DFT (r2SCAN) gives the (101) surface plane of D022-Ga3Ti a γ_surf of 1.4 J m-2. r2SCAN+U+rVV10 gives CuFeO3 (space group P212121) a B0 of 128 GPa. r2SCAN+D4 predicts that C3N8O6 (space group P21212) has a magnetic moment of 0.0 μB per atom. derived from DFT (r2SCAN) gives AlAu2GaS4 (space group I-4) a r²SCAN bandgap before the G₀W₀ correction of 0.83 eV. DFT (r2SCAN) predicts that Pt2Sb2SnTe (space group P21) (NM calculation) has a ρ_calc of 10.53 g cm⁻³, a cohesive energy of 4.21 eV/atom and an electronic density of states at the Fermi level N(EF) of 0.02 per eV per atom. DFT (r2SCAN) predicts that O6Sc2Sr3 (space group I4/mmm) has a B0 of 113 GPa. HSE06+D3 predicts that CaCo4(TeO3)4Cl2 (space group C2/c) has a computed minimum direct band gap of 4.14 eV, a ρ_calc of 4.96 g cm⁻³ and a formation energy with respect to competing phases of 2 meV atom⁻¹. DFT (r2SCAN) gives CaGeNNi (space group P4/nmm) a magnetic moment of 0.0 μB per atom. DFT (r2SCAN) predicts that CoSn2Tb (space group P21/m) has a ρ_calc of 8.56 g cm⁻³, a formation energy with respect to competing phases of 90 meV atom⁻¹ and an electronic density of states at the Fermi level N(EF) of 0.29 per eV per atom. DFT (r2SCAN) gives antiperovskite Co3SnC (space group Pm-3m) a magnetic moment of 0.6 μB per atom. DFT (r2SCAN) gives half-Heusler BiCuMg a relative energy of the ZrBeSi-type structure of 225 meV atom⁻¹. r2SCAN+Gutzwiller with U = 4.9 eV predicts that Pt5Ti2V (space group Ibam) (u: 4.9) has a Gutzwiller mass enhancement m*/m of 1.08 and a Gutzwiller rms local moment √⟨m_z²⟩ at the most magnetic site of 1.775 μB. hybrid DFT (HSE06) gives CN2OSr2 (space group Ibam) a computed bandgap of 4.3 eV. HSE06, with r2SCAN's spin-orbit correction gives As2K2Si (space group Ibam) (light: lamp, lifetime: 1, gap: HSE06, bands: semilocal, electron mobility: 500, hole mobility: 500) (remark: with an input set by hand) a computed bandgap of the PV cell absorber of 1.70 eV. DFT (r2SCAN) predicts that AlCMn3 (space group Pm-3m) has a formation enthalpy of -0.2 eV/atom. DFT (r2SCAN) gives Ga2O7Si2 (space group P-1) a computed bandgap of 4.6 eV.